r2SCAN+rVV10 run on otherwise hydrogen-terminated diamond(111), reaction Cl* → Cl(g) (desorption of a radical) at a surface C atom, a neighbouring C bears H, 0.88 nm² cell finished: length of the C-Cl bond before it breaks = 1.87 Å
PBEsol on r2SCAN geometries run on amorphous Al3O3N with one added Ti atom, Fermi level at mid-gap (remark: not checked against measurements; a learned potential made the glass) finished: most stable charge state = 4 e